{"compound": "CaPO₃F·2H₂O", "space_group": "P1̄", "system": "electrons in the conduction band", "method": "HSE06 with spin–orbit coupling", "maximum power factor per unit relaxation time (PF/τ) at 300 K [×10¹⁰ W/(m K² s)]": 3.0, "maximum power factor per unit relaxation time (PF/τ) at 600 K [×10¹⁰ W/(m K² s)]": 8.4, "maximum power factor per unit relaxation time (PF/τ) at 900 K [×10¹⁰ W/(m K² s)]": 15}